Simulation summary

| formula | case | functional | remark | result |
|---|---|---|---|---|
| amorphous oxide of Ga and Zn in the atomic ratio 1:5 | Zn atom (bonded to 4 O; 3.00 Å from the defect) at an O vacancy (charge 0; the missing O was bonded to 2 Ga and 1 Zn; nearest metals Ga at 1.5 Å, Ga at 1.5 Å, Zn at 2.1 Å, Zn at 3.0 Å and Zn at 3.4 Å) | LAK on r²SCAN geometries | such values missed their lab check; a learned potential made the glass | quadrupole coupling C_Q of ⁶⁷Zn 47.5 MHz |
| amorphous oxide of Ga and Zn in the atomic ratio 1:1 | Zn atom (bonded to 4 O; 3.07 Å from the defect) at an O vacancy holding one H (charge +1; as H on metal; the missing O was bonded to 1 Ga and 3 Zn; nearest metals Ga at 1.9 Å, Zn at 2.1 Å, Zn at 2.7 Å, Ga at 2.8 Å and Zn at 3.1 Å) | HSE06 on r²SCAN geometries | such values missed their lab check; a learned potential made the glass | quadrupole coupling C_Q of ⁶⁷Zn 23.5 MHz |
| amorphous In-Zn oxide (In:Zn = 1:5) | Zn atom (bonded to 4 O; to 5 O without the defect; 3.73 Å from the defect) at interstitial H (charge -1; as H on metal; nearest metals Zn at 1.6 Å, Zn at 1.6 Å, Zn at 2.6 Å, Zn at 2.7 Å and Zn at 2.9 Å) | HSE06 on r²SCAN geometries | such values missed their lab check; a learned potential made the glass; the structure isn't a minimum in HSE06; usually not the lowest form at this charge; includes a lasting rearrangement of the glass | quadrupole coupling C_Q of ⁶⁷Zn -20.9 MHz |
| amorphous In-Zn oxide (In:Zn = 1:2) | Zn atom (bonded to 5 O at 1.99 to 2.15 Å), defect-free, quenched sample 5 | r2SCAN | such values missed their lab check; a learned potential made the glass | quadrupole coupling C_Q of ⁶⁷Zn -6.2 MHz; field-gradient asymmetry η 0.78 |
| amorphous oxide of Ga and Zn in the atomic ratio 1:2 | Zn atom (neighbours O at 1.94, 1.98 and 2.02 Å; H at 1.60 Å; nearest metal Zn at 2.65 Å; 1.6 Å from the defect) at an O vacancy holding one H (charge -1; as H on metal; the missing O was bonded to 1 Ga and 2 Zn; nearest metals Zn at 1.3 Å, Zn at 2.0 Å, Ga at 2.7 Å, Ga at 3.2 Å and Ga at 3.4 Å) | HSE06 on r²SCAN geometries | such values missed their lab check; a learned potential made the glass; metals trap two of the electrons, and in HSE06 such forms are almost never as stable as charge +1 | quadrupole coupling C_Q of ⁶⁷Zn 19.7 MHz; field-gradient asymmetry η 0.75 |
| amorphous oxide of In and Zn in the atomic ratio 1:3 | Zn atom (bonded to 4 O; 2.92 Å from the defect) at interstitial H (charge -1; as a hydroxyl; nearest metals Zn at 2.5 Å, Zn at 2.6 Å, Zn at 2.7 Å, Zn at 2.7 Å and In at 2.9 Å) | HSE06 on r²SCAN geometries | such values missed their lab check; a learned potential made the glass; it may ionize in a larger cell; metals trap two of the electrons, and in HSE06 such forms are almost never as stable as charge +1; includes a lasting rearrangement of the glass; the sign means little, as η is near 1 | quadrupole coupling C_Q of ⁶⁷Zn 22.7 MHz |
| amorphous InGaZnO4 (cooled at 3 K/ps) | Zn atom (bonded to 4 O; 3.70 Å from the defect) at an O vacancy (charge +2; the missing O was bonded to 1 Ga and 2 Zn; nearest metals Zn at 2.2 Å, Ga at 2.7 Å, Zn at 2.8 Å, Zn at 3.0 Å and Ga at 3.5 Å) | LAK on r²SCAN geometries | such values missed their lab check; a learned potential made the glass; includes a lasting rearrangement of the glass | quadrupole coupling C_Q of ⁶⁷Zn 30.5 MHz |